Formula; Symmetry; Theory; Phonon thermal conductivity at T = 300 K (Slack model) [W/(m·K)]; expt.
2H-CuAlO2; P63/mmc; Slack's formula on r2SCAN's elastic constants; 13.4; CuAlO2 (delafossite, R-3m): thermal conductivity = 3.5 W/(m K) (298 K)
monoclinic Ag₃F₈; P2₁/c; Slack's formula on r2SCAN+U's elastic constants; 0.4; -
tetragonal Sc₂MoO₆; P4₂/mnm; Slack's formula on r2SCAN+U's elastic constants; 9.0; -
orthorhombic Ca₂Sb₂O₇; Imma; Slack's formula on r2SCAN+U's elastic constants; 13.3; -